Calculated properties

1. dimerized Si0.5Ge0.5(100) (2×1) with one Cl adsorbed on every dimer atom, recoil ejection of GeCl from the surface, kick along the outward normal to the group GeCl as a whole, which has 2 Ge-Ge and 1 Ge-Si bonds to the surface and whose Ge lies 2.05 Å below the highest atom, 1.22 nm² cell at 0 K, one trajectory after a recoil of 7.011 eV: r2SCAN molecular dynamics highest force resisting detachment of GeCl from the surface 3.81 eV/Å, Δz of GeCl at F_max 1.12 angstrom, emission angle θ with respect to the surface normal as the GeCl comes clear 28 °, E_trans,∥(GeCl) on clearing the surface 0.13 eV, internal kinetic energy of GeCl at the moment of escape 0.14 eV, slab kinetic energy at the moment of GeCl escape 0.84 eV